Within r2SCAN+rVV10, a surface O atom (bonded to 2 Hf, and to C of the adsorbate; 0.2 Å below the adsorbate-free surface's top heavy atom) beside intact adsorbed CO2 on bare monoclinic HfO2(001) (coverage 0.95 per nm²) (remark: the surface is metastable, as it has a lower form) is found to have a shortest bond length O-Hf of 2.30 Å, a longest bond length O-Hf of 2.41 Å and a bond length O-C (to the adsorbate) of 1.30 Å.